Computed values

| formula | symmetry | system | functional | remark | result |
|---|---|---|---|---|---|
| 4H-SiC | #186 | Ga–Mg defect pair (GaSi–MgSi), in its lowest form at each charge | HSE06 | the spin is unsure; not checked against measurements | (0/-) defect level above the top of the valence band 0.67 eV; pressure coefficient of the (0/-1) charge transition level with respect to the valence band edge 1 meV/GPa; linear pressure coefficient of E_CBM − ε(0/-1) 2 meV/GPa |
| diamond-cubic Ge | - | substitutional Co dopant (CoGe), at the measured lattice, charge -1, spin 1, about C3v symmetry, nucleus: Ge with 1 Co at 2.39 Å and 3 Ge at 2.44 to 2.46 Å, 2.39 Å from the atom with the most spin | DD-PBE0 on HSE06 geometries | a mean over unlike nuclei or directions; sensitive to the k-mesh; rough, as it's sensitive to the k-mesh; the isotropic part lacks core polarization | isotropic component of the germanium-73 hyperfine tensor 4.19 MHz; b(⁷³Ge) (hyperfine tensor with A∥ = a + 2b) 2.15 MHz |
| amorphous oxide of Ga and Zn in the atomic ratio 1:1 | - | O atom (bonded to 2 Ga and 1 Zn; 3.22 Å from the defect) at an O vacancy (charge 0; the missing O was bonded to 2 Ga and 2 Zn; nearest metals Ga at 1.2 Å, Ga at 1.6 Å, Zn at 2.4 Å, Zn at 2.4 Å and Zn at 3.4 Å) | r2SCAN | not checked against measurements; a learned potential made the glass; with the core hole its sign may differ | O 1s binding energy shift in the initial-state approximation, relative to the O mean in the pristine film -0.08 eV; initial-state O 1s core-level binding energy shift relative to the same atom in the defect-free structure -0.20 eV |
| H-decorated O vacancy near the interface of amorphous La2O3 on amorphous SiO2 | - | 6.0 Å into the amorphous SiO2 from interface 1 | HSE06 | one site in one model; the passivant doesn't stay bonded at the defect; its depth differs with its charge | net spin moment of the cell at charge +3 0.00 μB; shortest bond length of the H atom, to O, charge state +3 0.964 Å; net atomic charge on the H atom from IAO population analysis, charge state +3 0.41 e |
| CH2OH adsorbed on Rh(111) precovered with 2.5 Me-amd per nm² | - | 1.57 nm² cell, Me-amd: N,N'-dimethylacetamidinate | rev-vdW-DF2 | - | Bader charge on the adsorbate (net) -0.13 e; adsorption-induced work function shift Δφ -0.05 eV; largest harmonic frequency of the adsorbed species 3299 cm-1 |
| second transition state for Ta–O bond cleavage in TaO(OH)2-OTaO(OH)2 (Ta2O5 cluster model) by H3PO4 in aqueous solution | - | no further explicit waters, etchant at 1 mol/L, a path on which the metal first binds the new group; at this point: Ta-O forms | ωB97M-V/SMD//B3LYP-D4 | - | Ta–O(leaving group) Wiberg bond index 0.78; partial charge on the central Ta from IAO population analysis 2.04 e; q_IAO(leaving O) -0.81 e; bond order (Wiberg) of the nascent Ta–O bond 0.07 |
| α-quartz SiO2 | P3221 | Al on Si's site next to Sn on Si's site, charge 0, spin 1/2, about C1 symmetry, nucleus: Si with 4 O at 1.60 to 1.62 Å, 4.62 Å from the atom with the most spin | r2SCAN on HSE06 geometries | HSE06, which gave the structure, may spread the hole too far | N↑ − N↓ in the atom's Voronoi cell 0.000 electrons |
| gas-phase abstraction from Al(CH3)2Cl by NH2 to form Al(CH2)(CH3)Cl and NH3 | - | - | transition-state theory with Eckart tunneling on r2SCAN-D4//ωB97X-D3(BJ) | overstated, as the saddle lies below the reactants | log₁₀ of the second-order rate constant (cm³ molecule⁻¹ s⁻¹) in the infinite-pressure limit at 100 °C -9.2; log₁₀ of the second-order rate constant (cm³ molecule⁻¹ s⁻¹) in the infinite-pressure limit at 200 °C -9.2; log₁₀ of the second-order rate constant (cm³ molecule⁻¹ s⁻¹) in the infinite-pressure limit at 300 °C -9.3; log₁₀ of the second-order rate constant (cm³ molecule⁻¹ s⁻¹) in the infinite-pressure limit at 400 °C -9.5 |
| O diffusion in bulk fcc Au | - | - | RPBE | the same calculation in r2SCAN missed its lab check | energy of substitutional O relative to the lowest-energy O configuration there 0.00 eV; energy of the O interstitial relative to the lowest-energy O configuration there 0.05 eV |
| Si dangling bond (Si₂Ge back-bonds) near the interface of HfO2/SiO2 with Si0.75Ge0.25(001) strained to the Si lattice | - | 0.4 Å into the Si0.75Ge0.25 from interface 1, the upper (001) face of Si0.75Ge0.25 against SiO2, total charge 0, reaction: Si• + HCl → Si-Cl + H | r2SCAN | one path at one site in one model; the released atom ends up bonded, not free; an end point may not be fully relaxed; only H's modes are counted, with one too many at the saddle; not checked against measurements | ZPE correction to the forward barrier (H) -0.104 eV; ZPE correction to E_a,fwd with D in place of H -0.073 eV; ZPVE correction to the reverse reaction barrier with H -0.068 eV; change in reverse barrier height due to zero-point energy, D case -0.048 eV; ΔE_ZPE (reaction, H) -0.036 eV; ZPE correction to the reaction energy (D) -0.025 eV |
| clean (110)-oriented In0.5Ga0.5As surface | - | Si atom (in Cl5Si2; bonded to 2 Cl and Si, and to As of the surface) of reacted Si2Cl6 (split into Cl5Si2 (on As) and Cl (on Ga)), coverage 0.69 per nm² | PBEsol ΔSCF on r2SCAN+rVV10 geometries | its lab check passed, but had no case like this; the alloy is an ordered stand-in; other products may be lower | Si 2p3/2 binding energy (referenced to the vacuum level of the adsorbate-free surface, calibrated to one measured line) 106.72 eV |
| Bi_4 cluster on the clean GaN(10-10) surface | - | unreacted with the surface | PBEsol | the same calculation in r2SCAN+rVV10 missed its lab check | energy change on going from the flat-lying to the heaped or upright form 0.82 eV |
| bixbyite In2O3 | - | Ag incorporated on the In sublattice (AgIn), on the In site with 6 O neighbours at a mean 2.18 Å, net spin 0 μB at charge +2 and 1 μB at charge +1 | r2SCAN | such energies were too low in their lab check | vertical emission energy for radiative capture of an electron by the defect in charge state +2 0.84 eV |
| clean InN(0001)-2×2 with In adatoms | - | neutral Be atom on In's site, 1.30 nm² cell | HSE06-D3(BJ)//r2SCAN+rVV10 | r2SCAN+rVV10 missed its lab check; includes a rearrangement of the surface; the polar slab has an unscreened field; the reference's carrier lies at the surface, so it depends on that one's depth | E_seg(5→adatom) (negative = favourable) 0.89 eV |
| initially bare diamond(100), with symmetric dimers (2×1), after adsorbing 11.9 HF per nm² | - | 1.01 nm² cell | r2SCAN+rVV10 | r2SCAN+rVV10's magnetism here may be an artefact; this method missed its lab check on level shifts | E_VBM − E_vac for the upper half of the slab -7.19 eV; LUMO level of the upper half of the slab relative to vacuum -1.77 eV |
| amorphous oxide of In and Ga in the atomic ratio 2:1 | - | O atom (neighbours Ga at 1.93 Å (which has 5 O), In at 2.16 Å (5 O), In at 2.20 Å (6 O), In at 2.25 Å (5 O); 2.39 Å from the defect) at an O vacancy holding one H (charge +1; as H on metal; the missing O was bonded to 2 In and 2 Ga; nearest metals Ga at 2.0 Å, In at 2.0 Å, In at 2.2 Å, Ga at 2.5 Å and Ga at 3.7 Å) | HSE06 ΔSCF on r2SCAN geometries | not checked against measurements; a learned potential made the glass; without the cell's charged background, about 0.2 eV higher per unit of positive charge | O 1s BE shift vs. mean O BE of the defect-free film 0.46 eV |
| zircon-type ZrSiO4 | - | missing Si atom (VSi), net spin 0 μB at charge -2 and 1 μB at charge -3, in a metastable form at charge -2 | HSE06 | one charge is never the lowest (negative U); a lower electronic state was found; the carrier changes its orbital on the way; one vibration describes it poorly; from an extrapolated curve; such barriers missed their lab check, and real ones can be far lower | classical e⁻ capture barrier (CCD curve crossing, q_initial = -2) 0.06 eV |
| SiH2F2 adsorbed on Si-terminated HfSi(210) (axes b < c < a) | - | - | detailed balance with unit sticking on RPBE//rev-vdW-DF2 | the same calculation in rev-vdW-DF2 missed its lab check on binding energies; some starts fell apart, so it may be short-lived | log10 k_des (s⁻¹) at 200 °C 10.2; log10 k_des (s⁻¹) at 300 °C 11.3; log10 k_des (s⁻¹) at 400 °C 12.1 |
| (-111) facet of monoclinic HfO2 hydroxylated to 2.3 terminal and 2.3 bridging OH sites per nm² | - | band of the Hf-O stretch of O bonded to three Hf and Si (mixed with the skeletal bend at Si bonded to two Cl, two O and Si; one mode per cell) at the reacting site after the step O-H* + Si2Cl6 → O-Si(SiCl3)Cl2* + HCl (SiCl3 = trichlorosilyl), 1.3 nm² cell | rev-vdW-DF2 | the product may have lower forms | average bond length for the stretching mode 2.332 Å |
| ScAl | #221 | - | r2SCAN | not checked against measurements | area-normalized bulk ballistic conductance G_bal/A along [1-21] at 300 K 0.382 ×10¹⁵ S/m² |
| a shorted capacitor of tetragonal (P4mm) PbTiO3 (001) between Au(001) electrodes | - | 16 cation planes thick, ending in TiO2 below and PbO above, fcc Au strained to fit the film, abrupt single-domain model, polarized toward the top interface, planes counted from the interface that the polarization points away from | r2SCAN+rVV10 | not checked against measurements; the electrode is strained by up to 5.7% | average Bader charge of the cations in cation plane 7 2.31 e; average Bader charge of the cations in cation plane 8 1.43 e; average Bader charge of the cations in cation plane 9 2.31 e; average Bader charge of the cations in cation plane 10 1.43 e; average Bader charge of the cations in cation plane 11 2.31 e; average Bader charge of the cations in cation plane 12 1.43 e |
| θ-Al2O3 | C2/m | Hf on Al's site next to Mg on Al's site, charge +1, spin 1/2, on the Al site with 6 O at a mean 1.93 Å and the Al site with 6 O at a mean 1.93 Å, about C1 symmetry, nucleus: Al with 4 O at 1.73 to 1.83 Å, 1.83 Å from the atom with the most spin | HSE06 | HSE06, which gave the structure, may spread the hole too far; the isotropic part lacks core polarization | a_iso(²⁷Al) -22.1 MHz; ²⁷Al anisotropic hyperfine constant b (A∥ = a + 2b) 1.27 MHz |
| the reaction CH3* → CH2* + H* on Si-terminated NbSi2(10-12) precovered with 7.8 CH3 per nm² | - | 1.53 nm² cell | r2SCAN+rVV10//rev-vdW-DF2 | the same calculation in rev-vdW-DF2 missed its lab check on clean surfaces' barriers; the surface itself rearranges; the layer rearranges into a higher form than its reference, and a lower one may exist; may include a further rebuilding of the surface | reaction barrier measured from the adsorbed reactant 0.66 eV; ΔΔE_TS (covered − clean, each vs. gas phase) 0.80 eV |
| atomic I adsorbate on the Al termination of Al3Ti(110) after preadsorption of C to an areal density of 10.7 atoms/nm² | - | 1.4 nm² cell | optB88-vdW//rev-vdW-DF2 | the same calculation in rev-vdW-DF2 missed its lab check on clean surfaces; the surface itself rearranges; the layer rearranges into a lower form than its reference; the layer has a lower arrangement that the search missed; may include a further rebuilding of the surface | ΔE_ads (negative for stable adsorption) -3.69 eV |
| amorphous oxide of In and Ga in the atomic ratio 1:5 | - | Ga atom (with a share of the trapped electrons; neighbours O at 1.95, 1.97 and 2.00 Å; H at 1.77 Å; nearest metal Ga at 2.52 Å; 1.34 Å from the defect) at an O vacancy holding one H (charge -1; as H on metal; the missing O was bonded to 1 In and 2 Ga; nearest metals Ga at 1.3 Å, Ga at 2.0 Å, In at 2.2 Å, Ga at 3.5 Å and Ga at 3.6 Å) | r2SCAN | not checked against measurements; a learned potential made the glass; metals trap two of the electrons, and in HSE06 such forms are almost never as stable as charge +1; without the cell's charged background, about 0.2 eV higher per unit of positive charge; with the core hole its sign may differ | Ga 1s binding energy shift in the initial-state approximation, relative to the Ga mean in the pristine film -0.22 eV; initial-state Ga 1s core-level binding energy shift relative to the same atom in the defect-free structure -0.08 eV |
| Ga at the Cu/TaN coincidence phase boundary, (111) plane of Cu against the N-terminated (0001) plane of WC-type TaN | - | one solute atom per 0.66 nm², matched at 4:3 surface cells, rotated by 30°, TaN strained by -0.6% and -0.6% | RPBE | the same calculation in r2SCAN missed its lab check; an idealized interface, with no sites tried inside the TaN; the fracture surfaces are metastable | ΔW_sep per solute atom (Rice-Wang), solute on the TaN fracture surface, negative for embrittlement -0.22 eV |
| β-Si3N4 | P63/m | Hf on Si's site next to interstitial O, in its lowest form at each charge | HSE06 | not checked against measurements | Ω_rel at q = 0 14.2 Å3; slope of the defect formation energy versus biaxial strain in the (001) plane (tensile positive) for charge state 0 -273 meV/%; dE_f/dε for uniaxial stress ∥ [100] (ε > 0 in tension, q = 0, min. over orientations) -111 meV/%; maximum ∂E_form/∂ε over orientations, uniaxial tension along [100] with lateral relaxation, charge state 0 -38 meV/% |
| gas-phase dissociation MgCp(NEt2)⁻ → Mg(NEt2) + Cp⁻ | - | - | ωB97M-V//ωB97X-D3(BJ) | not checked against measurements; the ion is at best metastable | D(0 K) 1.71 eV |
| amorphous indium gallium zinc oxide with an atomic ratio of In:Ga:Zn = 2:1:3 | - | defect-free, quenched sample 5 | r2SCAN ΔSCF | such values missed their lab check; a learned potential made the glass | change in the mean O 1s − In 3d binding energy difference relative to crystalline In2O3 0.13 eV; Δ(ΔBE) vs. crystalline β-Ga2O3 (mean O 1s BE minus mean Ga 2p BE) -0.22 eV; change in the mean O 1s − Zn 2p binding energy difference relative to crystalline ZnO -0.36 eV |
| a CuInP2S6-type monolayer of AgLaP2Se6 | - | relaxed from a polar start, dipole pointing down | PBEsol in Quantum ESPRESSO on VASP's geometries | not checked against measurements | out-of-plane dipole moment per unit area P_2D (positive upward) -2.14 pC/m |
| amorphous In-Ga-Zn oxide (In:Ga:Zn = 2:3:1) | - | O atom (bonded to 2 Ga and 2 Zn; 3.90 Å from the defect) at interstitial H (charge -1; as H on metal; nearest metals In at 1.8 Å, Zn at 1.9 Å, Ga at 2.3 Å, In at 2.6 Å and In at 3.5 Å) | r2SCAN | not checked against measurements; a learned potential made the glass; usually not the lowest form at this charge; includes a lasting rearrangement of the glass; without the cell's charged background, about 0.2 eV higher per unit of positive charge; with the core hole its sign may differ | O 1s binding energy shift in the initial-state approximation, relative to the O mean in the pristine film 0.60 eV; initial-state O 1s core-level binding energy shift relative to the same atom in the defect-free structure -0.06 eV |
| amorphous oxide of Ga and Zn in the atomic ratio 1:2 | - | O atom (bonded to 1 Ga and 2 Zn; 2.66 Å from the defect) at interstitial H (charge -1; as H on metal; nearest metals Ga at 1.6 Å, Zn at 1.7 Å, Zn at 2.8 Å, Ga at 3.1 Å and Zn at 3.4 Å) | r2SCAN | such values missed their lab check; a learned potential made the glass; usually not the lowest form at this charge; includes a lasting rearrangement of the glass | ¹⁷O quadrupolar coupling constant C_Q 4.91 MHz; η (EFG) 0.60 |